{"formula": "Sc5TeSe5", "sg": "P-1, no. 2", "case": "Br substitutional on Se (site 3 of 3), substituted fraction x = 1/15", "xc": "r²SCAN-L", "remark": "doubtful: it includes the strain energy of another functional's geometry", "substitution energy [eV]": 0.8}
{"formula": "B2 AlPd", "case": "Pt substitutional on Al, substituted fraction x = 1/16", "xc": "rev-vdW-DF2", "electronic density of states near the Fermi level (within about 0.4 eV) [states/eV per atom]": 0.300}
{"formula": "ScMg2Ge", "sg": "P4/mmm, no. 123", "xc": "DFT (r2SCAN)", "electronic density of states near the Fermi level (within about 0.4 eV) [states/eV per atom]": 0.341}
{"formula": "MnCdNa2Cl6", "sg": "R3, no. 146", "case": "neutral Na monovacancy (site 1 of 2), relative to the pure elements, supercell of 30 atoms", "xc": "DFT (PBEsol)", "formation energy [eV]": 3.4}
{"formula": "Ni3RuLa2Si4", "sg": "P-4m2, no. 115", "xc": "hybrid DFT (HSE06)", "electronic density of states near the Fermi level (within about 0.4 eV) [states/eV per atom]": 0.337}
{"formula": "MgBeSi2As2P2", "sg": "C2", "xc": "r²SCAN-L", "formation energy from the elements [eV atom⁻¹]": -0.3}
{"formula": "Cr2ReO6(100) surface", "sg": "P42/mnm, no. 136", "case": "6.7 Å slab", "xc": "DFT (r2SCAN)", "net spin moment [μB per atom]": 0.7}
{"formula": "ZnCuBa2O4", "sg": "P4/mmm, no. 123", "case": "neutral H interstitial, 32-atom simulation cell", "xc": "DFT (PBEsol)", "electronic density of states near the Fermi level (within about 0.4 eV) [states/eV per atom]": 0.242}
{"formula": "InSbSe3", "sg": "P3m1, no. 156", "case": "free-standing 2D crystal, number of layers: 1", "xc": "HLE17", "remark": "doubtful", "ionization energy [eV]": 6.8}
{"formula": "In2AlSb3", "sg": "Imm2", "case": "(010) surface, 20.3 Å film", "xc": "vdW-DF3-opt2", "calculated direct band gap [eV]": 0.491}
{"formula": "Pb2AlTi5(101) surface", "sg": "I4/mcm, no. 140", "case": "4.6 Å slab", "xc": "HISS", "remark": "doubtful: it includes the strain energy of another functional's geometry", "surface formation energy [J/m^2]": 1.6}
{"formula": "GaYN2", "sg": "P3m1, no. 156", "xc": "rSCAN", "average electron effective mass [m0]": 0.16}